1. V_Si close to the interface between nitrided SiO2 and the polar faces of 4H-SiC, 3.2 Å into the 4H-SiC from interface 1, the Si face, (0001), of 4H-SiC against nitrided SiO2, at a site bonded to 4 C: HISS (remark: one site in one model; shallow levels aren't counted; the defect moves or rebonds away from this site; its rebonding leaves an atom further out short of a bond; a broken-symmetry spin state) stable charge state at the VBM of 4H-SiC 2 e, defect charge state with the Fermi level at the conduction band edge of 4H-SiC -3 e